Calculated properties

Q: What does rev-vdW-DF2 give for a sheet of NaOsOCl4 (C2/m) (1 layer) (remark: doubtful)?
A: The net magnetic moment is 0.06 μB/atom.

Q: What does r²SCAN+SOC give for monoclinic SrSb2 (110) (No. 11) (t_film = 6.4 Å)?
A: The ionization energy is 4.26 eV.